{"compound": "HfZrO4", "space_group": "Pc", "system": "Ta on Hf's site next to interstitial H, polar orthorhombic phase, Hf and Zr in alternate (001) planes, charge 0, atom: O with 1 Ta at 2.06 Å, 1 Hf at 2.08 Å and 1 Zr at 2.14 Å, 2.1 Å from the defect", "method": "HSE06 ΔSCF on r2SCAN geometries", "remark": "such values missed their lab check", "O 1s binding energy shift with respect to the corresponding site in the pristine bulk [eV]": 0.42, "ΔEB(O 1s) relative to the perfect-crystal O site average [eV]": 0.18}
{"compound": "the reaction Ni(EtCp)2* → Ni(cyclo[C(CHCH3)CHCHCHCH])(EtCp)* + H* on Ni/Si-terminated NiSi(111) precovered with 1.3 (EtCp) per nm²", "system": "1.54 nm² cell", "method": "harmonic transition-state theory on rev-vdW-DF2", "remark": "this method missed its lab check on clean surfaces' barriers", "200 °C forward rate constant, log10(k/s⁻¹)": 6.3, "300 °C forward rate constant, log10(k/s⁻¹)": 7.6, "400 °C forward rate constant, log10(k/s⁻¹)": 8.6, "log10 kb (s⁻¹ per site, unit coverages) at 300 °C": -1.6}
{"compound": "single adatom of W on Ru(0001) with one quarter of its top-layer sites taken by Mg", "method": "r2SCAN+rVV10", "remark": "not checked against measurements; the slab's magnetism may be an artefact; the added element's arrangement is assumed", "surface migration energy by the hopping mechanism, easiest direction [eV]": 2.595}
{"compound": "ZrO2 (polar orthorhombic, Pca2_1) co-doped with Al on 6.25% and Si on 3.12% of cation sites, with charge-compensating vacancies on 1.56% of the O sublattice", "system": "stress-free, one quasi-random Zr29Al2SiO63 cell, uniform polarization reversal with oxygen crossing the cation planes, through Pbcm", "method": "LDA", "remark": "not checked against measurements; the polar phase is strongly distorted", "ΔEsw (switching barrier) [meV per formula unit]": 141.8, "energy of the switched state referenced to the as-built state, dopants staying on the same sites [meV per formula unit]": 22.5, "spontaneous polarization Ps (half the switched charge along c) [μC/cm2]": 82.2}
{"compound": "clean NiAl(110) surface", "system": "ordered monolayer of the phosphonic acid C10H6F17O3P (R-PO(OH)2 → RPO3* + H2, R = 1H,1H,2H,2H-perfluorodecyl), 2.47 molecules per nm², 2 per cell", "method": "r2SCAN+rVV10 on rev-vdW-DF2 geometries", "remark": "this kind of calculation missed its lab check; such changes were mostly too negative", "change in work function after coating (Δφ) [eV]": -0.29}
{"compound": "4H-SiC", "system": "pair made of substitutional S on the C site and a C-site vacancy, 4H polytype, charge +1, spin 1/2, on the hexagonal site of C and the quasi-cubic site of C, about Cs symmetry, nucleus: Si with 4 C at 1.88 to 1.91 Å, 3.1 Å from the atom with the most spin, mean of 2 alike", "method": "PBEsol on HSE06 geometries", "remark": "the isotropic part lacks core polarization", "²⁹Si a_iso [MHz]": -10.1, "anisotropic HF interaction constant b for ²⁹Si (defined by A∥ = a + 2b) [MHz]": -0.90}
{"compound": "H-free a-SiO_xC_y with 9 at.% C (cell composition Si42C10O64)", "system": "reaction Si-O + CH3OH → Si-OCH3 + H-O of one molecule with one Si-O bond, at one 1.67 Å bond picked for a low transition state, with the attacked Si bonded to 4 O, and the leaving O to 2 Si at an angle of 158° to the bond", "method": "transition-state theory on r2SCAN+rVV10", "remark": "not checked against measurements; the glass is a bond-switching model; other bonds change too; may be several orders of magnitude too high; includes the molecule's move from another atom, where it may react more easily; no tunnelling or back reaction", "log10 rate coefficient (s⁻¹, molecule already at the bond, 25 °C)": 2.8}
{"compound": "Si (Fd-3m) with V on 1.56% of the Si sites (7.7×10²⁰ cm⁻³)", "system": "periodic array of neutral dopants, at the undoped r2SCAN lattice, no spin-orbit coupling", "method": "LAK on r2SCAN geometries", "remark": "not checked against measurements", "first moment of the majority-spin V d-derived conduction-band level, measured from the VBM [eV]": 1.47, "lower edge of the majority-spin V d band in the conduction band relative to the VBM [eV]": 1.22, "top of the majority-spin V d level in the conduction band above the valence band edge [eV]": 1.85, "majority-channel occupation of the conduction-band V d level [%]": 0.0, "V-projected weight of the spin-majority V d states in the conduction band [%]": 52}
{"compound": "Si–O bond cleavage by aqueous H2PO4⁻ in the low-k organosilicate cluster model Si(CH3)(OH)2-OSi(OH)3", "system": "3 further explicit waters, etchant at 1 mol/L, associative path", "method": "LC-ωPBE-D3(BJ)/SMD//B3LYP-D4", "remark": "this method missed its lab check", "Gibbs energy of activation at 25 °C taken as the largest increase from the reactants or any preceding minimum [kJ mol⁻¹]": 79.1, "base-10 logarithm of the per-bond Eyring rate in s⁻¹ at 25 °C and an etchant concentration of 1 mol L⁻¹": -1.1}
{"compound": "cubic GaAs", "system": "pair made of substitutional Si on the As site and a Ga-site vacancy, charge -1, spin 1/2, about Cs symmetry, nucleus: Ga with 4 As at 2.45 to 2.47 Å, 2.46 Å from the atom with the most spin", "method": "PBEsol on HSE06 geometries", "remark": "this charge is never the stable one; not a gapped ground state in this method", "Voronoi spin population of the atom [electrons]": 0.011}
{"compound": "Ta2C", "space_group": "P-3m1, No. 164", "system": "interstitial F diffusion", "method": "RPBE on rescaled r2SCAN geometries", "remark": "not checked against measurements", "activation barrier for 3D migration neglecting zero-point vibrational energy [eV]": 4.96, "energy barrier to diffusion in 3D with zero-point vibrational energy from r2SCAN [eV]": 4.95}
{"compound": "bare AlN(10-10)", "system": "Cl atom (bonded to 2 Al of the surface) of reacted TaCl5 (split into Cl4Ta (on Al and N) and Cl (on Al)), coverage 1.08 per nm²", "method": "r2SCAN ΔSCF on r2SCAN+rVV10 geometries", "remark": "its lab check passed, but had no case like this; other products may be lower", "Cl 2p3/2 core ionization energy (relative to the vacuum level of the surface with no adsorbate, calibrated using one experimental peak) [eV]": 203.59}
{"compound": "non-crystalline InGaZnO4", "system": "O atom (neighbours Ga at 1.85 Å (which has 4 O), In at 2.12 Å (5 O), In at 2.14 Å (5 O); 3.62 Å from the defect) at an O vacancy with one H 2.4 Å away (charge -1; as H on metal; the missing O was bonded to 3 In and 1 Ga; the metals nearest to the vacant site are Ga at 1.4 Å, In at 1.9 Å, In at 2.1 Å, In at 2.5 Å and Ga at 3.4 Å)", "method": "r2SCAN ΔSCF", "remark": "not checked against measurements; a learned potential made the glass; it may ionize in a larger cell; metals trap two of the electrons, and in HSE06 such forms are almost never as stable as charge +1; without the cell's charged background, about 0.2 eV higher per unit of positive charge", "XPS chemical shift ΔEb of the O 1s level relative to its mean in the defect-free film [eV]": -0.19}
{"compound": "bixbyite In2O3", "space_group": "Ia-3, No. 206", "system": "pair made of substitutional Mo on the In site and interstitial F, in its lowest form at each charge", "method": "HSE06", "remark": "the supercell may bias an open shell's anisotropy; a charge isn't stable at this strain; not checked against measurements", "hydrostatic strain-induced shift in formation energy for charge state q = 0 at ΔV/V = +1.5% [meV]": -22, "ΔEf at +2% biaxial strain in the (001) plane, lowest-energy defect orientation, q = 0 [meV]": -21}
{"compound": "magnesium impurity diffusion along the Σ7 [-111](321) STGB of FCC rhodium", "method": "RPBE", "remark": "the same calculation in r2SCAN missed its lab check", "activation energy for migration of the Mg–vacancy pair on Rh sites along [-111] [eV]": 1.17, "activation energy for migration of the Mg–vacancy pair on Rh sites along [1-45] [eV]": 1.46, "migration energy of the Mg interstitial or interstitialcy along [-111] [eV]": 1.46, "migration energy of the Mg interstitial or interstitialcy along [1-45] [eV]": 1.46}
{"compound": "monoclinic ZrO2", "space_group": "P2_1/c, No. 14", "system": "pair made of substitutional N on the O site and substitutional Ta on the Zr site, charge +1, spin 1/2, on the O site with 3 Zr at a mean 2.09 Å, about C1 symmetry, nucleus: O with 3 Zr at 2.06 to 2.15 Å, 2.82 Å from the atom with the most spin", "method": "r2SCAN on HSE06 geometries", "remark": "this charge is never the stable one; in a test radical the isotropic part was over 25% off the all-electron value", "isotropic hyperfine parameter a for ¹⁷O [MHz]": -6.80, "anisotropic ¹⁷O hyperfine coupling constant b (A∥ = a + 2b) [MHz]": -4.52}
{"compound": "argutite (GeO2)", "system": "substitutional Ga on the Ge site, charge 0, spin 1/2, about Cs symmetry, nucleus: O with 3 Ge at 1.86 to 1.92 Å, 2.66 Å from the atom with the most spin, mean of 2 alike", "method": "HSE06", "¹⁷O A-tensor eigenvalue of smallest magnitude [MHz]": 2.25, "oxygen-17 hyperfine interaction tensor eigenvalue with the middle absolute value [MHz]": 2.58, "¹⁷O HFC principal value Aii (greatest in magnitude) [MHz]": -9.45, "core correction A1c to the ¹⁷O Fermi-contact hyperfine coupling [MHz]": 2.92}
{"compound": "CHNH2* → NH2* + CH* on Si/Ti-terminated Ti5Si3(0001)", "method": "rev-vdW-DF2", "remark": "not checked against measurements; the program warned about an electronic state", "reaction energy at infinite separation of the adsorbed species [eV]": -1.07}
{"compound": "wurtzite ZnO", "system": "substitutional Pb on the Zn site, charge +1, spin 1/2, about C3v symmetry, nucleus: Zn with 4 O at 1.95 to 2.01 Å, 3.31 Å from the atom with the most spin, mean of 3 alike", "method": "PBEsol on HSE06 geometries", "remark": "the isotropic part lacks core polarization", "isotropic hyperfine coupling constant of ⁶⁷Zn [MHz]": -2.63, "axial hyperfine parameter b(⁶⁷Zn) (where A∥ = a + 2b) [MHz]": 0.49}
{"compound": "BN", "system": "knocked-on nitrogen atom, hexagonal BN structure, bonded to 3 B, 192-atom cell at 0 K, at r2SCAN+rVV10's lattice, kicked along [1 -0.27 -0.73 -0.74], 64° from pointing at a bonded neighbour, on a line that passes 0.7 Å from the B atom 4.0 Å ahead, one trajectory after a recoil of 29.7 eV", "method": "r2SCAN molecular dynamics", "ΔE_pot at 2.78 fs (relative to the pristine crystal) [eV]": 2.95, "ΔE_pot at 3.91 fs (relative to the pristine crystal) [eV]": 4.68, "ΔE_pot at 5.08 fs (relative to the pristine crystal) [eV]": 6.40, "ΔE_pot at 8.18 fs (relative to the pristine crystal) [eV]": 10.84, "ΔE_pot at 11.67 fs (relative to the pristine crystal) [eV]": 13.95, "ΔE_pot at 17.34 fs (relative to the pristine crystal) [eV]": 18.00}
{"compound": "alpha-Al2O3", "system": "pair made of substitutional Cl on the O site and substitutional Mg on the Al site, charge +1, spin 1/2, about C1 symmetry, nucleus: Mg with 4 O at 1.86 to 2.22 Å and 1 Cl at 2.32 Å, part of the defect, 2.62 Å from the atom with the most spin", "method": "HSE06", "remark": "this charge is never the stable one; the isotropic part lacks core polarization", "²⁵Mg principal hyperfine coupling constant of smallest magnitude [MHz]": 0.74, "²⁵Mg principal hyperfine coupling constant of intermediate magnitude [MHz]": 1.33, "largest-magnitude ²⁵Mg A-tensor eigenvalue [MHz]": 1.34}
{"compound": "gas-phase conversion of MoI4 to Mo(NH2NH)I3 via protonolysis by N2H4 with release of HI", "method": "ωB97M-V//ωB97X-D3(BJ)", "transmission coefficient κ (Eckart tunneling, highest TS, 100 °C)": 1, "transmission coefficient κ (Eckart tunneling, highest TS, 200 °C)": 1, "transmission coefficient κ (Eckart tunneling, highest TS, 300 °C)": 1, "transmission coefficient κ (Eckart tunneling, highest TS, 400 °C)": 1}
{"compound": "alpha-quartz SiO2", "space_group": "P3_221, No. 154", "system": "pair made of substitutional Al on the Si site and substitutional Hf on the Si site, charge 0, spin 1/2, about C1 symmetry, nucleus: O with 1 Al at 1.79 Å and 1 Hf at 2.01 Å, with the most spin", "method": "r2SCAN on HSE06 geometries", "remark": "HSE06, which gave the structure, may spread the hole too far", "oxygen-17 quadrupole coupling constant (QCC) [MHz]": -10.4, "Voronoi spin population of the atom [electrons]": 0.597}
{"compound": "CuAu-I ordered InGaAs2", "space_group": "P-4m2", "system": "Si on In's site next to a vacancy of In, an ordered alloy, in its lowest form at each charge", "method": "r2SCAN", "remark": "the spin is unsure; not checked against measurements", "(0/-1) acceptor level above the valence band [eV]": 0.01, "shift per unit pressure of the (0/-1) defect level measured from the valence band edge, ET − EV [meV/GPa]": -28, "pressure coefficient of the depth of the (0/-1) charge transition level below the conduction band edge [meV/GPa]": 124}